an isolated pair of neutral S and K atoms, lowest electronic state found, head-on collision, by centre-of-mass energy
functional: scalar-relativistic ωB97M-V
remark: not checked against measurements
distance of closest approach (at 1000 eV): 0.4451 Å
distance of closest approach (at 3000 eV): 0.2851 Å

F on O's site in amorphous InGaZnO4 (cooled at 270 K/ps), charge +1, as a fluoride ion, with F bonded to Zn at 2.07 Å, In at 2.22 Å, In at 2.27 Å
functional: DFT (r2SCAN)
remark: a learned potential made the glass
highest harmonic wavenumber of the defect's atoms, with the host held: 339 cm-1
Bader charge of that F: -0.79 e

layered hexagonal phase of AlN with a scandium cation fraction of 25%, constrained to stay flat, clamped to the wurtzite phase's (0001) plane at 0% biaxial strain, one quasi-random Al36Sc12N48 cell
functional: r2SCAN+rVV10
remark: not checked against measurements
lattice constant a: 3.220 Å
lattice constant c: 4.463 Å

isolated neutral F–Hf atom pair, lowest electronic state found, relative to the separate atoms
functional: scalar-relativistic ωB97M-V
remark: not checked against measurements; lacks spin-orbit coupling, which matters here
interaction energy (0.8 Å apart): 160.7 eV
interaction energy (0.9 Å apart): 93.55 eV
interaction energy (1 Å apart): 54.65 eV
interaction energy (1.1 Å apart): 30.96 eV
interaction energy (1.2 Å apart): 16.01 eV
interaction energy (1.3 Å apart): 6.452 eV

step in which adsorbed H$_2$O and adsorbed F react to give adsorbed HF and adsorbed OH on Mo(111)
functional: harmonic transition-state theory on optB88-vdW//rev-vdW-DF2
remark: the same calculation in rev-vdW-DF2 missed its lab check on barriers; a lower minimum lies just before the saddle
log10 of the forward rate constant in s⁻¹ (200 °C, per site at unit coverages): 6.3
log10 of the forward rate constant in s⁻¹ (300 °C, per site at unit coverages): 7.3
log10 of the forward rate constant in s⁻¹ (400 °C, per site at unit coverages): 8.0

removal of one neutral bromine atom from gaseous BBr$_3$⁻ to leave BBr$_2$⁻
functional: ωB97M-V//ωB97X-D3(BJ)
remark: not checked against measurements
dissociation energy at 0 K: 3.35 eV

an isolated pair of neutral S and Rb atoms, lowest electronic state found, the interaction energy over the bare nuclei's repulsion
functional: scalar-relativistic r2SCAN
remark: not checked against measurements
screening function (0.2 Å apart): 0.257
screening function (0.25 Å apart): 0.197
screening function (0.3 Å apart): 0.154
screening function (0.35 Å apart): 0.124
screening function (0.4 Å apart): 0.102
screening function (0.45 Å apart): 0.0846

α-cristobalite SiO2(101) with 4.9 single silanols per nm², etch step (*NH)(*O)2SiF + HF(g) + HF(g) → (*NH)(*O)SiF2 + *OH + HF(g) (HF breaking the Si-O back bond, with a second HF as the proton's relay; NH in place of one of the site's O neighbours), 1.63 nm² cell
functional: transition-state theory on HSE06-D3(BJ)//r2SCAN+rVV10 with a CCSD(T) cluster correction
remark: r2SCAN+rVV10 missed its lab check on barriers; a higher saddle may lie on the way
log10 of the rate constant of crossing the barrier in s⁻¹ (from the adsorbed state, 25 °C): -17.2
log10 of the rate constant of crossing the barrier in s⁻¹ (from the adsorbed state, 250 °C): -4.9
log10 of the rate constant of crossing the barrier in s⁻¹ (from the adsorbed state, 600 °C): 1.6

diamond cubic silicon, substitutional Ga paired with substitutional Al, charge -1, spin 1/2, about C3v symmetry, nucleus: Si with 4 Si at 2.35 to 2.36 Å, 3.71 Å from the atom with the most spin, mean of 3 alike
functional: r2SCAN on HSE06 geometries
net spin on the atom (in its Voronoi cell): 0.032 electrons

SiHMe(OEt)2 adsorbed on bare Cu(111), coverage 0.67 per nm², intact
functional: vdW-DF2
remark: the same calculation in r2SCAN+rVV10 missed its lab check
adsorption energy (negative if bound): -0.63 eV

amorphous phase of In-Ga-Zn-O with 2:1:1 cation stoichiometry, In atom (neighbours O at 2.04, 2.14, 2.23 and 2.31 Å; H at 1.86 Å; nearest metal In at 3.13 Å; 1.86 Å from the defect) at an O vacancy holding two H (charge 0; as two H on metals; the missing O was bonded to 3 In and 1 Zn; nearest metals In at 2.0 Å, In at 2.2 Å, In at 2.3 Å, Zn at 3.1 Å and Ga at 3.6 Å)
functional: DFT (r2SCAN)
remark: not checked against measurements; a learned potential made the glass; with the core hole its sign may differ
initial-state In 1s binding-energy shift (relative to its element's mean in the defect-free film): 0.55 eV
initial-state In 1s binding-energy shift (relative to the same atom without the defect): -0.02 eV

4H-silicon carbide, Mn at an interstitial site, 4H polytype, charge +1, no free-carrier scattering, 1e20 defects/cm³
functional: HSE06 (partly with r2SCAN force constants) + T-matrix and Boltzmann transport
remark: the same calculation in r2SCAN missed its lab check on dopants that give free carriers; the defect's scattering is probably a little low
mean phonon-defect scattering rate (2 THz): 0.33 ns⁻¹
mean phonon-defect scattering rate (3 THz): 1.8 ns⁻¹
mean phonon-defect scattering rate (4 THz): 6.3 ns⁻¹
mean phonon-defect scattering rate (6 THz): 40 ns⁻¹
mean phonon-defect scattering rate (8 THz): 110 ns⁻¹
mean phonon-defect scattering rate (12 THz): 110 ns⁻¹

β-Si$_3$N$_4$ (0001) surface with NH$_2$ and NH densities of 6.0 and 6.0 nm⁻², respectively, reaction N-H* + HfCp(NMe2)3 → N-Hf(C5H5)(NMe2)2* + HNMe2 (first ligand exchange), 1.50 nm² cell
functional: HSE06-D3(BJ)//r2SCAN+rVV10
remark: r2SCAN+rVV10 missed its lab check on barriers; includes a rearrangement after desorption
overall barrier (largest rise from any state to a later one, desorption included): 1.16 eV

wurtzite zinc oxide [P6$_3$mc], Zn vacancy paired with substitutional F on the O site, charge 0, spin 1/2, about C1 symmetry, nucleus: O with 4 Zn at 1.95 to 1.99 Å, 3.01 Å from the atom with the most spin
functional: hybrid DFT (HSE06)
principal ¹⁷O hyperfine value (smallest in size): 1.79 MHz
principal ¹⁷O hyperfine value (middle in size): 1.84 MHz
principal ¹⁷O hyperfine value (largest in size): -16.1 MHz
core-polarization part of the isotropic ¹⁷O hyperfine coupling: 5.00 MHz

step in which adsorbed CCH$_2$OH and adsorbed O react to give adsorbed CCHOH and adsorbed OH on Ru(0001)
functional: r2SCAN+rVV10//rev-vdW-DF2
remark: not checked against measurements
reaction energy (each species adsorbed separately): 0.36 eV

VP2 [C2/m]
functional: rev-vdW-DF2
remark: not checked against measurements
formation energy (from solid V and black phosphorus): -0.66 eV per atom

halite-type AlN with chromium replacing 50% of the host cations, stress-free, one quasi-random Al24Cr24N48 cell
functional: DFT (r2SCAN)
remark: the same calculation in r2SCAN+rVV10 missed its lab check; an electronic state is unsure; a structure has almost no gap, so the k-mesh may be too coarse; sensitive to the k-mesh or electronic state
energy relative to the wurtzite phase: -203.7 meV per formula unit

P-substituted SiGe (F-43m, 0.926% P occupancy on the Ge site, 2.2×10²⁰ cm⁻³), ordered alloy, periodic array of neutral dopants, at the undoped r2SCAN lattice, no spin-orbit coupling
functional: TASK on r2SCAN geometries
remark: not checked against measurements
number of free electrons per dopant: 1

LuNi2Si2 [I4/mmm], (110) top surface, current along [1-11], single crystal with fully diffuse surfaces
functional: r2SCAN + a Boltzmann size-effect model
remark: not checked against measurements; its bulk resistivity comes from a calculation that missed its lab check
square-wire resistivity at 295 K (5 nm wide): 29.2 μΩ cm
square-wire resistivity at 295 K (10 nm wide): 21.3 μΩ cm
square-wire resistivity at 295 K (20 nm wide): 17.4 μΩ cm

W(110)/a-Al$_2$O$_3$/W(110) (+6.2 O/nm²), model's 2 W atoms bonded to five W and three O in the electrode in a stack
functional: PBEsol on r2SCAN geometries
remark: atoms' shifts narrowly missed their lab check; one small model of the interface; the stack has a lower, rebuilt form
mean initial-state W 4f binding-energy shift (relative to the mean line inside the electrode): 0.65 eV
lowest initial-state W 4f binding-energy shift (relative to the mean line inside the electrode): 0.64 eV
highest initial-state W 4f binding-energy shift (relative to the mean line inside the electrode): 0.66 eV

OH⁻-mediated Si–Sn bond scission in the SiGeSn model cluster SiH$_3$-SnH$_3$ in water, 3 further explicit waters, etchant at 1 mol/L, associative path
functional: ωB97M-V/SMD//B3LYP-D4
remark: this method missed its lab check; a structure keeps a stray imaginary mode
electronic energy of the product complex relative to the separated reactants: -103.8 kJ/mol

bare α-Al2O3(0001), Al atom (bonded to 3 Cl, and to 3 O of the surface) of intact adsorbed AlCl3, coverage 0.73 per nm²
functional: PBEsol ΔSCF on r2SCAN+rVV10 geometries
remark: its lab check passed, but had no case like this
core-level Al 2p3/2 binding-energy shift (relative to the substrate's own line): 1.90 eV

surface-bound CHNH on silicon-terminated NiSi$_2$(111)
functional: optB88-vdW//rev-vdW-DF2
remark: the same calculation in rev-vdW-DF2 missed its lab check
formation energy (against CH4(g), NH3(g) and H2(g)): 1.66 eV

reaction Al(Me-amd)(CH3)* → Al(Me-amd)* + CH3* on Ni(111), Me-amd: N,N'-dimethylacetamidinate
functional: harmonic transition-state theory on optB88-vdW//rev-vdW-DF2
remark: the same calculation in rev-vdW-DF2 missed its lab check on barriers
log10 of the forward rate constant in s⁻¹ (200 °C): 10.4
log10 of the forward rate constant in s⁻¹ (300 °C): 11.3
log10 of the forward rate constant in s⁻¹ (400 °C): 11.8
log10 of the backward rate constant in s⁻¹ (300 °C, per site at unit coverages): 9.3